DFT results

| crystal | symmetry | method | unscreened Drude plasma energy [eV] | smallest principal Drude plasma energy ħω_p [eV] | energy of the lowest plasmon mode [eV] | quasi-static Q_LSPR (−ε_1/ε_2) at 633 nm | solar absorptance of an opaque sample [%] | visible light transmittance of a 10 nm film [%] |
|---|---|---|---|---|---|---|---|---|
| SnLa6Sb | P4/mmm, no. 123 | r²SCAN | 4.22 | 3.99 | 10.18 | 0.59 | 35 | 32 |